formula & case & functional & remark & result \\
\hline
surface reaction N2H4(ads) + O(ads) → NH2NH(ads) + OH(ads) on Ru(10-15) bearing 8.9 preadsorbed O per nm² & 1.35 nm² cell & harmonic transition-state theory on r2SCAN+rVV10//rev-vdW-DF2 & the same calculation in rev-vdW-DF2 missed its lab check on clean surfaces' barriers; the layer rearranges into a higher form than its reference, and a lower one may exist; the search may have missed a lower arrangement of the layer & log10 of the forward rate constant in s⁻¹ at 200 °C, per site at unit coverages 7.5; log10 of the forward rate constant in s⁻¹ at 300 °C, per site at unit coverages 8.3; log10 of the forward rate constant in s⁻¹ at 400 °C, per site at unit coverages 9.0; log10(k_rev/s⁻¹) at 300 °C, per site at unit coverages 8.9 \\
elementary step SiH2I2* → SiHI2* + H* on the Ni/Si-terminated NiSi(111) surface precovered by 0.6 iPr-dad nm⁻² & 1.54 nm² cell, iPr-dad: 1,4-diisopropyl-1,4-diazabutadiene & harmonic transition-state theory on r2SCAN+rVV10//rev-vdW-DF2 & the same calculation in rev-vdW-DF2 missed its lab check on clean surfaces' barriers; an adsorbed state may be short-lived; a lower path, on which other bonds change too, may exist; further bonds break past the saddle & log10 of the forward rate constant in s⁻¹ at 200 °C -0.7; log10 of the forward rate constant in s⁻¹ at 300 °C 1.7; log10 of the forward rate constant in s⁻¹ at 400 °C 3.4 \\
CHCCHCHC(a) → CCHCHC(a) + CH(a) on the platinum (111) surface & - & harmonic transition-state theory on rev-vdW-DF2 & this method missed its lab check on barriers; the saddle has no imaginary mode on a rigid slab & log10 of the forward rate constant in s⁻¹ at 200 °C -0.6; log10 of the forward rate constant in s⁻¹ at 300 °C 1.8; log10 of the forward rate constant in s⁻¹ at 400 °C 3.5; log10(k_rev/s⁻¹) at 300 °C, per site at unit coverages -1.2 \\
the reaction Mo(N(CH3)2)4* → Mo(CH3NCH2)(N(CH3)2)3* + H* on Mo(321) precovered with 10.8 NH per nm² & 1.67 nm² cell & harmonic transition-state theory on rev-vdW-DF2 & this method missed its lab check on clean surfaces' barriers; may be too fast, as any rise to the separated fragments isn't counted & log10 of the forward rate constant in s⁻¹ at 200 °C 4.3; log10 of the forward rate constant in s⁻¹ at 300 °C 5.6; log10 of the forward rate constant in s⁻¹ at 400 °C 6.5; log10(s_r) at 300 °C, with s_r the reactive sticking coefficient without blocking by the layer -6.5 \\
the reaction Cu(Me-amd)* → Cu(CH3NC(CH3)NCH2)* + H* on Al-terminated θ-CuAl2(001) precovered with 16.4 H per nm² & 1.46 nm² cell, Me-amd: N,N'-dimethylacetamidinate & harmonic transition-state theory on r2SCAN+rVV10//rev-vdW-DF2 & the same calculation in rev-vdW-DF2 missed its lab check on clean surfaces' barriers; the surface itself rearranges; the layer rearranges into a higher form than its reference, and a lower one may exist; an adsorbed state may be short-lived; it may split as it lands; the barrier may be too high, as the path starts above the reactants' lowest state; the search may have missed a lower arrangement of the layer; may include a further rebuilding of the surface; may be too fast, as any rise to the separated fragments isn't counted & log10 of the forward rate constant in s⁻¹ at 200 °C -1.8; log10 of the forward rate constant in s⁻¹ at 300 °C 0.6; log10 of the forward rate constant in s⁻¹ at 400 °C 2.4 \\
the reaction Ir(acac)(CO)2* → Ir(CO)2* + acac* on Ir(111) precovered with 7.4 O per nm² & 1.61 nm² cell, acac: acetylacetonate & harmonic transition-state theory on rev-vdW-DF2 & this method missed its lab check on clean surfaces' barriers; the barrier may be far too high, as the path may not begin at the reactant's lowest pose; DFT didn't follow the whole path; may be too fast, as any rise to the separated fragments isn't counted & log10 of the forward rate constant in s⁻¹ at 200 °C -3.3; log10 of the forward rate constant in s⁻¹ at 300 °C -0.4; log10 of the forward rate constant in s⁻¹ at 400 °C 1.6; log10(s_r) at 300 °C, with s_r the reactive sticking coefficient without blocking by the layer -3.5 \\
reaction Ti(N(CH3)2)3(Cp)* → Ti(CH3NCH2)(N(CH3)2)2(Cp)* + H* on Si-terminated C54-TiSi2(111) precovered with 3.3 N(CH3)2 per nm² & 1.82 nm² cell & harmonic transition-state theory on rev-vdW-DF2 & this method missed its lab check on clean surfaces' barriers; the surface itself rearranges; may be too fast, as any rise to the separated fragments isn't counted & log10 of the forward rate constant in s⁻¹ at 200 °C -1.7; log10 of the forward rate constant in s⁻¹ at 300 °C 0.8; log10 of the forward rate constant in s⁻¹ at 400 °C 2.5; log10(s_r) at 300 °C, with s_r the reactive sticking coefficient without blocking by the layer -12.0 \\
reaction Al(hfac)(CH3)* → Al(hfac)* + CH3* on Rh(100) & hfac: hexafluoroacetylacetonate & harmonic transition-state theory on RPBE//rev-vdW-DF2 & - & log10 of the forward rate constant in s⁻¹ at 200 °C 3.1; log10 of the forward rate constant in s⁻¹ at 300 °C 4.6; log10 of the forward rate constant in s⁻¹ at 400 °C 5.7; log10(k_rev/s⁻¹) at 300 °C, per site at unit coverages 11.1 \\
MoF5* + SiH3* → MoF4* + SiH3F* on the Mo/Si-terminated tetragonal MoSi2(110) surface & - & harmonic transition-state theory on RPBE//rev-vdW-DF2 & a lower path, on which other bonds change too, may exist & log10 of the forward rate constant in s⁻¹ at 200 °C, per site at unit coverages 2.1; log10 of the forward rate constant in s⁻¹ at 300 °C, per site at unit coverages 3.9; log10 of the forward rate constant in s⁻¹ at 400 °C, per site at unit coverages 5.2; log10(k_rev/s⁻¹) at 300 °C, per site at unit coverages -5.3 \\
reaction Ni(CH2CHCH2)2* → Ni(CH2CHCH2)(CH2CHCH)* + H* on Ni-terminated δ-Ni2Si(100) (axes b < a < c) precovered with 7.6 H per nm² & 1.05 nm² cell & harmonic transition-state theory on RPBE//rev-vdW-DF2 & the layer rearranges into a higher form than its reference, and a lower one may exist; may be too fast, as any rise to the separated fragments isn't counted & log10 of the forward rate constant in s⁻¹ at 200 °C 3.1; log10 of the forward rate constant in s⁻¹ at 300 °C 4.7; log10 of the forward rate constant in s⁻¹ at 400 °C 5.8; log10(s_r) at 300 °C, with s_r the reactive sticking coefficient without blocking by the layer -7.9 \\
decomposition of chemisorbed or physisorbed AlH(CH3)F to surface-bound Al(CH3)F and H on Al/Ru-terminated RuAl(110) & - & harmonic transition-state theory on optB88-vdW//rev-vdW-DF2 & the same calculation in rev-vdW-DF2 missed its lab check on barriers & log10 of the forward rate constant in s⁻¹ at 200 °C 11.0; log10 of the forward rate constant in s⁻¹ at 300 °C 11.4; log10 of the forward rate constant in s⁻¹ at 400 °C 11.7; log10(k_rev/s⁻¹) at 300 °C, per site at unit coverages 13.1; base-10 logarithm of the reactive sticking coefficient at 300 °C 0.0 \\
reaction Hf(NH3)CpCl* → Hf(NH3)(Cp)* + Cl* on Hf/N-terminated HfN(100) & - & harmonic transition-state theory on optB88-vdW//rev-vdW-DF2 & the same calculation in rev-vdW-DF2 missed its lab check on barriers & log10 of the forward rate constant in s⁻¹ at 200 °C 7.8; log10 of the forward rate constant in s⁻¹ at 300 °C 8.7; log10 of the forward rate constant in s⁻¹ at 400 °C 9.3 \\